Calculated properties

Crystal  Space group  System  Method  Remark  Result
cesium tetrachloromanganate(II)  I4/mmm, tetragonal  -  HSE06  not the ground state  elastic-constant Debye temperature T_D 165.6 K
monoclinic benzene (C6H6)  -  at a pressure of 1 GPa  GLLB-SC  -  CBM effective mass 1.43 mₑ
Y2Fe2In  Cmmm  -1.6% biaxial strain in the (010) plane  optPBE-vdW  -  volume 21 Å³ per atom
ordered Mo0.5W0.5O3  P4mm, tetragonal  -2.4% [110] uniaxial strain, lateral dimensions fixed  r2SCAN  -  applied uniaxial stress (σ > 0 for tension) -12.92 GPa
Mn2FeSn3  Cmmm, orthorhombic  -  PBEsol  -  wavenumber of the lowest-lying optical phonon at the Brillouin zone centre (negative if imaginary) 101.2 1/cm
BaAu2As2  P2_1/m, monoclinic  -  r2SCAN  -  volume 23 Å³ per atom
HfVSe2Te2  Cm, monoclinic  -  HSE06+D3(BJ)  -  formation enthalpy -0.9 eV per atom
Y2Pt4ZnPb3  P-4m2, tetragonal  -  SevenNet-0 (machine-learned potential)  -  formation enthalpy -0.5 eV per atom
TiMo2  P63/mmc  -  rMS-RPBEl  -  volume 17 Å³ per atom
Cd2HgMgTe4  Cm  -  GLLB-SC  -  CBM effective mass 0.08 mₑ
AlGeTe3  P-31m, trigonal  lattice fixed to that of InGeTe3  r²SCAN+rVV10  -  mean nearest-neighbour (NN) spacing 2.628 angstrom; ⟨d_NN⟩ (Al site, 6-fold coordination) 2.884 angstrom
C16H11IO  P1, triclinic  -  EV93  doubtful  CBM effective mass 5.73 mₑ
carbon disulfide  P4_2/mnm, tetragonal  at a pressure of 0.5 GPa  HSE06  -  CBM effective mass 0.95 mₑ
Zr4AlCdC2  P-6m2, hexagonal  -  r²SCAN-L  -  DOS within ~0.2 eV of E_F 0.547 states/eV per atom
nitrogen  C2/c, monoclinic  at a pressure of 4 GPa  PET-MAD-S 1.6+D3(BJ) (machine-learned potential)  -  volume 15 Å³ per atom
HfGeS4  I4_1/a, tetragonal  -  PBEsol  -  formation enthalpy -0.9 eV per atom